DFT results

formula	symmetry	case	method	remark	result	experimental value
ZnAgSr2 (110)	P4/mmm	slab thickness = 8.2 Å	LDA	doubtful	electronic density of states near the Fermi level (within about 0.2 eV) 0.728 states/eV per atom	-
Hg2SnCs2Te4 (010)	C2/m	slab thickness = 9.4 Å	vdW-DF3-opt2	-	E_vac − E_CBM 3.27 eV	-
CoScCs2Br6	P-3m1	neutral Br vacancy, 30-site supercell	B3LYP	-	theoretical largest eigenvalue gap in the neighborhood of the Fermi level 1.866 eV; theoretical energy separation between the highest filled and lowest empty states 1.866 eV; net spin magnetic moment per cell 5 Bohr magnetons; highest spin moment of any atom 1.918 Bohr magnetons	-
fluorite-type cobalt disilicide	-	Cd at the Co position, 1/16 substitution	r²SCAN	-	lattice parameter a 5.363 Å; avg. dopant–NN distance (8 neighbors) 2.596 Å; per-atom volume change ΔV/V0 2.756 %	-
ScPd2Ag	P4/mmm	neutral Pd-on-Ag antisite, 32-atom cell	r²SCAN+D3(BJ)	-	electronic density of states near the Fermi level (within about 0.4 eV) 0.130 states/eV per atom	-
Rh3Ti2	-	thin (001)-oriented layer, approximately 8 Å thick, with Co on the outermost Rh sites	r²SCAN+SOC	doubtful	work function Φ 4.49 eV	-
strontium selenite	Pnma	-	vdW-DF-cx	-	theoretical bandgap energy 4.15 eV	-
Ni2Pd3Fe	P2/m	-	HSE12	doubtful: it relaxed to a cell whose proportions differ from the given one's by over 8%	electronic density of states near the Fermi level (within about 0.4 eV) 0.298 states/eV per atom; spin polarization near the Fermi level -47.02 %; highest spin moment of any atom 3.709 Bohr magnetons	-
RhZnSb	F-43m	Si substituting for Sb, 1 in 8	r²SCAN	-	substitution energy E_sub 0.18 eV	-
VTiAs (100)	P4/nmm	slab thickness = 7.1 Å	HSE06	doubtful: it includes the strain energy of another functional's geometry	surface energy γ 2.15 J/m^2	-
SnGeSe2	P3m1	Bi at the Ge position (site 2 of 3), 1/9 substitution	LDA	doubtful: it includes the strain energy of another functional's geometry	substitution energy E_sub 0.29 eV	-
Mo4Ti4C3N5	P3m1	-	MACE-MPA-0 (machine-learned potential)	-	c44 107.7 GPa; VRH Poisson's ratio 0.323	-
GaRu5Ti4 (110)	P4/mmm	slab thickness = 8.6 Å	PBEsol	-	electronic density of states near the Fermi level (within about 0.2 eV) 0.724 states/eV per atom	-
silicon(IV) oxide	C2	vanadium at the Si position (site 4 of 4), 5% V-doped	TM	-	net spin magnetic moment per cell 1 Bohr magnetons; highest spin moment of any atom 0.907 Bohr magnetons	-
TaAsTe (100)	Immm	slab thickness = 3.6 Å	HSE06	-	electronic density of states near the Fermi level (within about 0.2 eV) 0.443 states/eV per atom	-
Sc2PBi (11-20)	P6_3/mmc	slab thickness = 5.7 Å	r²SCAN	-	surface energy γ 1.21 J/m^2	-
tantalum disilicide	P3_112	Ag at the Ta position, 1/9 substitution	PBEsol	-	electronic density of states near the Fermi level (within about 0.4 eV) 0.309 states/eV per atom	-
chalcopyrite zinc silicon diphosphide	-	-	PET-OMAD-S (machine-learned potential)	-	c44 69.27 GPa; VRH Poisson's ratio 0.254; longitudinal sound speed in the polycrystalline material 6.816 km/s; shear sound speed (polycrystalline) 3.915 km/s; θD from the mean sound velocity 487.6 K	Debye temperature 445.2 K (calorimetric, extrapolated to 0 K)
SiSSe	C2/m	Ga substituting for Si, 1 in 12	r²SCAN+D3(BJ)	doubtful: the moment doesn't fit the electron count, so bands are partly filled on this k-mesh	theoretical largest eigenvalue gap in the neighborhood of the Fermi level 2.427 eV; theoretical energy separation between the highest filled and lowest empty states 0.000 eV	-
Ru7Nb6Ta	C2/m	-	r²SCAN	-	atomic volume 15.8 Å3/atom	-
In3ZnSr4 (110)	P4/mmm	slab thickness = 13.9 Å	LDA	-	electronic density of states near the Fermi level (within about 0.2 eV) 0.694 states/eV per atom	-
CoIrTa4 (101)	P4/mcc	slab thickness = 9.8 Å	optB86b-vdW	-	electronic density of states near the Fermi level (within about 0.2 eV) 1.012 states/eV per atom	-
Heusler Ni2LiGe	-	neutral antisite Ni on the Ge sublattice, 32 atoms per supercell, pure elements as reference	r²SCAN	-	E_form 1.78 eV	-
rutile-type ruthenium oxide (110)	-	slab thickness = 15.8 Å	WC	doubtful: it includes the strain energy of another functional's geometry	surface energy γ 1.31 J/m^2	-